{"formula": "a-InZnO (In:Zn = 5:1)", "case": "O atom (bonded to 2 In and 1 Zn; 3.48 Å from the defect) at interstitial H (charge -1; as H on metal; nearest metals In at 1.8 Å, In at 2.3 Å, In at 2.5 Å, In at 3.1 Å and In at 3.1 Å)", "xc": "DFT (r2SCAN)", "remark": "not checked against measurements; a learned potential made the glass; usually not the lowest form at this charge; includes a lasting rearrangement of the glass; without the cell's charged background, about 0.2 eV higher per unit of positive charge; with the core hole its sign may differ", "ΔEB(O 1s, initial state) with respect to the pristine-film O average [eV]": -0.74, "initial-state O 1s core-level binding energy shift relative to the same atom in the defect-free structure [eV]": -0.04}
{"formula": "Ga-substituted ZnTe (F-43m, 3.12% Ga occupancy on the Zn site, 5.6×10²⁰ cm⁻³)", "case": "r2SCAN+rVV10 cell dimensions of the dopant-free crystal, periodic dopants in the neutral charge state, local point group -43m", "xc": "DFT (r2SCAN)", "remark": "not checked against measurements", "average Ga nearest-neighbor distance [Å]": 2.759, "displacement of the Ga atom from its ideal lattice site [Å]": 0.00, "net magnetisation per impurity atom [μ_B]": 0.93, "⟨dNN⟩ of the replaced atom in the pure host [Å]": 2.633}
{"formula": "H-terminated Si(111) (initially one H per surface Si) with 2.6 H atoms per nm² replaced by I", "case": "recoil ejection of SiI from the surface, kick along the outward normal to the group SiI as a whole, which has 3 Si-Si bonds to the surface and whose Si lies 2.48 Å below the highest atom, 1.15 nm² cell at 0 K, one trajectory after a recoil of 29.13 eV, the departing fragment being the kicked atoms with any ligands that hung on them, less any that have broken away", "xc": "r²SCAN molecular dynamics", "magnetization inside the outgoing fragment's atomic spheres at 8.78 fs [μ_B]": 0.00, "magnetization inside the outgoing fragment's atomic spheres at 17.82 fs [μ_B]": 0.00, "magnetization inside the outgoing fragment's atomic spheres at 27 fs [μ_B]": 0.21, "magnetization inside the outgoing fragment's atomic spheres at 36.32 fs [μ_B]": 0.26, "magnetization inside the outgoing fragment's atomic spheres at 45.8 fs [μ_B]": 0.16, "magnetization inside the outgoing fragment's atomic spheres at 55.47 fs [μ_B]": 0.16}
{"formula": "a-InGaO (In:Ga = 2:1)", "case": "O atom (bonded to 2 In and 2 Ga; 3.32 Å from the defect) at an O vacancy (charge +2; the missing O was bonded to 2 In and 2 Ga; nearest metals In at 1.8 Å, Ga at 2.1 Å, In at 2.2 Å, Ga at 2.6 Å and Ga at 3.4 Å)", "xc": "HSE06 on r²SCAN geometries", "remark": "such values missed their lab check; a learned potential made the glass; includes a lasting rearrangement of the glass", "¹⁷O quadrupole coupling C_Q (eQV_zz/h) [MHz]": 1.60}
{"formula": "the first transition state in the aqueous cleavage of the Si-N bond of Si(NHSiH3)2(OH)-NHSiH3 (a cluster model of silicon nitride) by water (helped by acetic acid)", "case": "3 further explicit waters, etchant at 1 mol/L, associative path; at this point: Si-O forms and H transfer", "xc": "ωB97M-V/SMD//B3LYP-D4", "Wiberg bond index of the Si–N bond to the leaving group": 0.50, "q_IAO(central Si) [e]": 1.77, "IAO partial charge of the leaving nitrogen atom [e]": -0.94, "WBI of the forming Si–O bond": 0.21}
{"formula": "hydroxylated In2O3 (bixbyite) (111), 3.4 bridging OH/nm^2", "case": "reaction O-H* + InBr3 → O-InBr2* + HBr (first ligand exchange), surface cell area 1.78 nm²", "xc": "HSE06-D3(BJ)//r²SCAN+rVV10", "remark": "not checked against measurements", "adsorption energy before reaction (negative if bound) [eV]": -2.73, "reaction energy from separated reactants to separated products [eV]": -0.32, "overall reaction energy at the best site found, separated reactants to separated products [eV]": -0.71, "reaction energy excluding product desorption (separated reactants to adsorbed products) [eV]": -0.75, "ΔE_des of the gaseous product [eV]": 0.43}
{"formula": "α-cristobalite SiO2(101) with 4.9 single silanols per nm²", "case": "reaction O-H* + O-ZrCl3* → (O)2ZrCl2* + HCl (later ligand exchange; following O-H* + ZrCl4 → O-ZrCl3* + HCl; the grafted Zr is bonded to one O and one OH of the surface), 1.63 nm² cell", "xc": "ωB97M-V//r²SCAN+rVV10 with a CCSD(T) cluster correction", "remark": "not checked against measurements", "ΔE_rxn (separated products) [eV]": 0.72, "reaction energy to the adsorbed products, before desorption [eV]": 0.51, "ΔE_des of the gaseous product [eV]": 0.20}
{"formula": "a-GaZnO (Ga:Zn = 1:2)", "case": "Zn atom (bonded to 4 O; 2.43 Å from the defect) at interstitial H (charge -1; as a hydroxyl; nearest metals Zn at 2.2 Å, Zn at 2.4 Å, Zn at 2.4 Å, Zn at 2.5 Å and Zn at 2.6 Å)", "xc": "HSE06 on r²SCAN geometries", "remark": "such values missed their lab check; a learned potential made the glass; metals trap two of the electrons, and in HSE06 such forms are almost never as stable as charge +1; includes a lasting rearrangement of the glass; the sign means little, as η is near 1", "⁶⁷Zn quadrupole coupling C_Q (eQV_zz/h) [MHz]": -25.1}